formula, symmetry, system, method, result
Fe₂VO₅F, "Cc, No. 9", -, a test of r2SCAN+U's magnetic order (no splitting calculated), mean altermagnetic splitting in HSE06 0.000 eV
LaZn₂, "P6/mmm, No. 191", -, r²SCAN, calculated band gap 0.00 eV
Li₃Mg₂Si, "P6₃/mmc, No. 194", -, GGA-PBE, net magnetic moment 0.00 μB/atom
HfNiIr₂, "Cmcm, No. 63", -, r²SCAN, bulk modulus 255 GPa
SrMgZnN₂, "P3m1, No. 156", -, HSE, calculated least direct gap 2.11 eV
NiAsO4, P3121, "double counting: following, kelvin: 600", "PBEsol+DMFT at 600 K, paramagnetic", paramagnet's gap by DMFT 3.7 eV; paramagnet's largest lasting local moment along one axis by DMFT 2.7 μB; largest instantaneous local moment along one axis by DMFT 2.76 μB
BeHPO₄·5H₂O, "P1, No. 1", -, r2SCAN+rVV10, energy above competing phases 13 meV/atom
YThB₄, "Immm, No. 71", -, r²SCAN, net magnetic moment 0.00 μB/atom